Computed values

crystal	symmetry	case	method	remark	result
Ge₄Se₃S	No. 2	Co interstitial (Coᵢ), an ordered alloy	DD-RSH-CAM	a lower state may be missing; a less sure level; a charge may not be stable; this method missed its lab check on levels	zero phonon line (hole capture at charge +1) 1.05 eV; relaxation energy (hole capture at charge +1) 0.68 eV; mean phonon energy (hole capture at charge +1) 12 meV; lower bound on the Huang Rhys factor (hole capture at charge +1) 56.1; classical barrier to nonradiative capture (hole capture at charge +1) 0.05 eV
anatase TiO2	I41/amd	Pd on Ti's site	HSE06 hybrid DFT	-	zero phonon line (hole capture at charge -1) 2.44 eV; relaxation energy (hole capture at charge -1) 0.93 eV; mean phonon energy (hole capture at charge -1) 84 meV; lower bound on the Huang Rhys factor (hole capture at charge -1) 11.1; classical barrier to nonradiative capture (hole capture at charge -1) 0.61 eV; emission peak if radiative (hole capture at charge -1) 1.51 eV
GaAlSb₂	No. 115	Ir replacing Ga (Ir_Ga), an ordered alloy	r2SCAN+rVV10 with HSE06 band edges	a lower state may be missing	zero phonon line (electron capture at charge +1) 0.65 eV
zinc-blende AlP	-	Pt interstitial (Ptᵢ)	HSE06 hybrid DFT	a lower state may be missing; this method missed its lab check on levels	zero phonon line (electron capture at charge +1) 1.78 eV; relaxation energy (electron capture at charge +1) 0.29 eV; mean phonon energy (electron capture at charge +1) 39 meV; classical barrier to nonradiative capture (electron capture at charge +1) 1.88 eV; emission peak if radiative (electron capture at charge +1) 1.49 eV; emission width at 300 K (electron capture at charge +1) 0.32 eV
distorted-rutile NbO₂	No. 88	F replacing O (F_O), on the 16f site with 3 Nb neighbours at a mean 2.08 Å	DD-RSH-CAM	a lower state may be missing; a less sure level; may be too shallow; this method missed its lab check on levels	zero phonon line (hole capture at charge 0) 1.13 eV; relaxation energy (hole capture at charge 0) 0.53 eV; mean phonon energy (hole capture at charge 0) 76 meV; lower bound on the Huang Rhys factor (hole capture at charge 0) 7.0; classical barrier to nonradiative capture (hole capture at charge 0) 0.17 eV; emission peak if radiative (hole capture at charge 0) 0.61 eV
Al8SbAs7	F-43m	Mo on Al's site, an ordered alloy, on the 16e site with 3 As + 1 Sb neighbours at a mean 2.49 Å	DD-RSH-CAM	-	zero phonon line (hole capture at charge 0) 0.95 eV; relaxation energy (hole capture at charge 0) 0.23 eV; mean phonon energy (hole capture at charge 0) 28 meV; lower bound on the Huang Rhys factor (hole capture at charge 0) 8.3; classical barrier to nonradiative capture (hole capture at charge 0) 0.56 eV; emission peak if radiative (hole capture at charge 0) 0.72 eV
rhombohedral LaAlO₃	-	N replacing O (N_O)	r2SCAN with HSE06 band edges	this method missed its lab check on levels	zero phonon line (electron capture at charge 0) 3.27 eV; relaxation energy (electron capture at charge 0) 0.98 eV; mean phonon energy (electron capture at charge 0) 62 meV; lower bound on the Huang Rhys factor (electron capture at charge 0) 15.9; classical barrier to nonradiative capture (electron capture at charge 0) 1.33 eV; emission width at 300 K (electron capture at charge 0) 0.64 eV
Si2CN4	Aea2	Co on C's site	r2SCAN with HSE06 band edges	this method missed its lab check on levels	zero phonon line (hole capture at charge -1) 3.12 eV; relaxation energy (hole capture at charge -1) 1.06 eV; mean phonon energy (hole capture at charge -1) 54 meV; classical barrier to nonradiative capture (hole capture at charge -1) 1.00 eV; emission width at 300 K (hole capture at charge -1) 0.64 eV